DFT results

| formula | system | theory | remark | ¹⁷O NMR quadrupolar coupling parameter C_Q [MHz] | asymmetry ηQ of the quadrupole coupling tensor |
|---|---|---|---|---|---|
| non-crystalline InGaZnO4 formed by cooling at 270 kelvin per picosecond | O atom (bonded to 2 Ga and 1 Zn; 3.60 Å from the defect) at interstitial H (charge +1; as a hydroxyl; nearest metals In at 2.5 Å, Zn at 2.5 Å, Zn at 2.7 Å, Zn at 2.7 Å and In at 2.7 Å) | r2SCAN | such values missed their lab check; a learned potential made the glass; the sign means little, as η is near 1 | 4.16 | 0.92 |
| amorphous indium gallium zinc oxide with an atomic ratio of In:Ga:Zn = 1:1:2 | O atom (bonded to 1 Ga and 2 Zn; to 1 In, 1 Ga and 2 Zn without the defect; 3.31 Å from the defect) at an O vacancy (charge 0; the missing O was bonded to 1 In, 1 Ga and 2 Zn; nearest metals Zn at 1.6 Å, Zn at 1.7 Å, In at 2.1 Å, Ga at 2.9 Å and Ga at 3.7 Å) | r2SCAN | such values missed their lab check; a learned potential made the glass; includes a lasting rearrangement of the glass | 4.16 | 0.82 |